DFT results

Q: What does r²SCAN give for MnZnGa₄O₈ in F-43m?
A: The calculated band gap is 1.3 eV.

Task: estimate the r²SCAN+SOC result for TaCu3 in Fm-3m.
Answer: calculated band gap 0.0 eV

Q: What does MVS give for Fe₇Ga₃ in C2/m?
A: The calculated band gap is 0.0 eV.

Task: estimate the r²SCAN+D3(BJ) result for AgC₂N₃ in Cmcm.
Answer: calculated band gap 3.2 eV

Task: estimate the r²SCAN+SOC result for Sc₂AuAl in P4/mmm.
Answer: calculated band gap 0.0 eV

Q: What does HSE06 give for a freestanding sheet of CrOCl (+1% in-plane uniaxial strain perpendicular to the shortest lattice vector)?
A: The calculated band gap is 3.4 eV.

Q: What does DD-r²SCANH give for SrZrN₂ in I-42d?
A: The calculated band gap is 3.6 eV.

Q: What does HSE12 give for ZrTaGa4 in P6/mmm (on the lattice of ZrScGa4)?
A: The calculated band gap is 0.0 eV.